Simulation summary

perovskite SrHfO3 with 2 In for Hf and 1 O vacancy in 8 formula units, lowest arrangement found, stress-free, space group Pm, pseudocubic axes a ≤ b ≤ c by PBEsol (remark: not checked against measurements; includes local shifts around the defects) -> average polar displacement of Hf along a 0.000 Å, mean Hf polar displacement along the b axis 0.022 Å, site-averaged Hf polar displacement δc 0.026 Å, ionic polarization P_ion (nominal charges) 3.0 μC cm⁻²
RP-phase Sr5Hf4O13, unstressed polar Cmc2₁ phase, ideal Ruddlesden-Popper axes with a ≤ b by PBEsol (remark: not checked against measurements) -> average polar displacement of Hf along a 0.008 Å, mean Hf polar displacement along the b axis 0.008 Å, site-averaged Hf polar displacement δc 0.000 Å, ionic polarization P_ion (nominal charges) 3.1 μC cm⁻²